Calculations on silicon(IV) selenide (SiSe2) [Ibam, #72] (at 2 gigapascals) with r2SCAN+D3(BJ) yield a calculated band gap of 1.74 eV. In the lab, SiSe2 (phase not stated) at ambient pressure shows a band gap of 2.4 eV. Calculations on Mo6IrPt [P4/mmm] with HSEsol yield a calculated band gap of 0.00 eV. With evGW@r2SCAN, we obtain for LN-type zinc tin trioxide a calculated band gap of 3.87 eV. When it is measured, the band gap is 3.4 eV. Calculations on CaIn2Mg4Sn2Sr [Amm2, #38] with hybrid DFT (HSE06) yield a calculated band gap of 0.00 eV. With WC, we obtain for Bi3BrI2Sr6 [C2/m, #12] a calculated band gap of 0.98 eV. With evGW@r2SCAN, we obtain for KTlSe3 [Cmc21] a calculated band gap of 1.64 eV. Calculations on CaC2-type barium dioxide (uniaxial strain ∥ [110]: +1.5%, transverse dimensions constant) with DFT (PBEsol) yield a calculated band gap of 2.07 eV. Calculations on CaRh4P3 [P4/mmm] with DFT (LDA) yield a calculated band gap of 0.00 eV. Calculations on AlIn3O4 [Amm2] with HISS yield a calculated band gap of 2.98 eV. With HISS, we obtain for S3SiTl [P-31m, #162] (+1.5% biaxial strain parallel to (0001)) a calculated band gap of 1.03 eV. With hybrid DFT (HSE06), we obtain for fluorite-type cobalt disilicide ((110) in-plane biaxial strain of +3%, no out-of-plane cell relaxation) a calculated band gap of 0.00 eV. Calculations on AgLi [R-3m, #166] with BEEF-vdW yield a calculated band gap of 0.00 eV. Calculations on LaNb4Ru6Y [I4/mmm, #139] with LDA (VWN) yield a calculated band gap of 0.00 eV. Calculations on Al2As2Ga2PSb [P1, #1] with DFT (PBEsol) yield a calculated band gap of 0.84 eV. Calculations on Mg2SSe [P-4m2, #115] (+0.5% biaxial strain parallel to (100)) with PBEsol+D3 yield a calculated band gap of 2.51 eV. With PBEsol+DMFT, we obtain for GeMn2Se4 [Cmmm, #65] (remark: not the ground state) a calculated band gap of 0.00 eV. Calculations on Al2InN4Sc [C2/m, #12] (at 2 gigapascals) with DFT (r2SCAN) yield a calculated band gap of 2.39 eV. With HSE06+D3(BJ), we obtain for Te2SbAsI2 [Pm] a calculated band gap of 1.10 eV. With hybrid DFT (HSE06), we obtain for HRb3Te [Pm-3m, #221] a calculated band gap of 3.45 eV. Calculations on Er3InO [Pm-3m, #221] with r2SCAN+SOC yield a calculated band gap of 0.00 eV. Calculations on CaN2Zr [R-3m, #166] (at 1.5 gigapascals) with DFT (PBEsol) yield a calculated band gap of 0.35 eV. Calculations on tetrachlorosilane (SiCl4) [I-42m, #121] (using the SiBr4 cell parameters) with DFT (LDA) yield a calculated band gap of 5.27 eV. With hybrid DFT (HSE06), we obtain for Ge3Si [R3m, #160] a calculated band gap of 0.96 eV. With hybrid DFT (HSE06), we obtain for Cs2CdS2 [Ibam] a calculated band gap of 3.27 eV.